Task: estimate the PBEsol+D3(BJ) result for P substituting for Se in Se in Pm-3m (1 in 32).
Answer: density of states within about 0.4 eV of the Fermi level 0.542 states/eV per atom

Q: What does SCAN give for B<sub>10</sub>N<sub>8</sub>AsP in C222, orthorhombic (remark: doubtful: it includes the strain energy of another functional's geometry)?
A: The formation energy is -0.8 eV/atom.

Task: estimate the r2SCAN result for Re substituting for Fe in FeGa3 in P42/mnm (1 in 8) (remark: doubtful).
Answer: net spin moment of the cell 1 μB and largest spin moment on one atom 1.512 μB

Task: estimate the AM05 result for a neutral In vacancy in KInP in C2/m (36-atom cell, from the pure elements) (remark: doubtful: it includes the strain energy of another functional's geometry).
Answer: formation energy 2.5 eV

Q: What does HSE06 give for the (010) Pd<sub>4</sub>Au<sub>3</sub> surface in Immm, orthorhombic (d<sub>slab</sub> = 9.9 Å)?
A: The density of states within about 0.2 eV of the Fermi level is 0.482 states/eV per atom.

Task: estimate the LDA result for C substituting for P in CaIrNiP2 in I-4m2 (1 in 10).
Answer: density of states within about 0.4 eV of the Fermi level 0.499 states/eV per atom

Q: What does r2SCAN give for a neutral missing bismuth atom (VBi) (next to 3 I, 2 S and 1 Te) in a sheet of Bi<sub>2</sub>STeI<sub>2</sub> (36-atom host supercell)?
A: The net spin moment of the cell is 1 μB and the largest spin moment on one atom is 0.344 μB.

Task: estimate the PBEsol result for TiNb<sub>2</sub>Ru<sub>6</sub>Al<sub>3</sub> in Immm, orthorhombic.
Answer: formation energy -0.7 eV/atom

Q: What does PBEsol give for In substituting for Si (next to 4 C) in Sn2Si3C2Ge3 in I-4m2 (1 in 15)?
A: The substitution energy is -0.7 eV.

Task: estimate the r2SCAN result for the (101) MnFe<sub>2</sub>Ni<sub>3</sub> surface in P4/mmm, tetragonal (d<sub>slab</sub> = 4.8 Å) (remark: doubtful: it includes the strain energy of another functional's geometry).
Answer: surface energy 2.3 J/m2

Q: What does HISS+SOC give for the (11-20) surface of K6O2Se in P-31m (13.8 Å film) (remark: doubtful: it includes the strain energy of another functional's geometry)?
A: The surface energy is 0.3 J/m2.

Task: estimate the PBEsol result for the (11-20) WC-type ZrSe surface in P-6m2, hexagonal (d<sub>slab</sub> = 15.9 Å).
Answer: work function 3.4 eV

Task: estimate the HSE06 result for TaNi<sub>5</sub> in Cmmm, orthorhombic.
Answer: density of states within about 0.4 eV of the Fermi level 0.472 states/eV per atom

Q: What does PBEsol give for Sn<sub>3</sub>Ge<sub>4</sub>C in P3m1, trigonal?
A: The density of states within about 0.2 eV of the Fermi level is 0.132 states/eV per atom.

Task: estimate the r2SCAN result for the (110) MgRhSb surface in F-43m, cubic (d<sub>slab</sub> = 8.7 Å).
Answer: mean distance to the nearest neighbour 2.596 Å, distance between the film's outermost nuclei 6.568 Å and shortest distance between two atoms 2.576 Å

Task: estimate the r²SCAN+SOC result for the (001) CaRu<sub>4</sub>Sn<sub>6</sub> surface in I-42m, tetragonal (d<sub>slab</sub> = 14.7 Å).
Answer: calculated band gap 0.0 eV